* single Mo adatom on Mo(110) with 25% of the surface-layer atoms replaced by Pd: r2SCAN+rVV10 (remark: the added element's arrangement is assumed) adatom–surface-atom exchange energy -1.585 eV
* a single Cu adatom on W(110) with Pt in a quarter of its top layer: r2SCAN+rVV10 (remark: the added element's arrangement is assumed) adatom–surface-atom exchange energy -0.057 eV
* isolated Co adatom on a pseudomorphic Mo monolayer on Ta(110): r2SCAN+rVV10 (remark: the added element's arrangement is assumed) adatom–surface-atom exchange energy 0.491 eV
* single Ru adatom on a pseudomorphic Ag overlayer two atomic layers thick on Ru(0001): r2SCAN+rVV10 (remark: the adatom is metastable, as it's lower once it enters or rearranges the surface; the added element's arrangement is assumed) adatom–surface-atom exchange energy -1.219 eV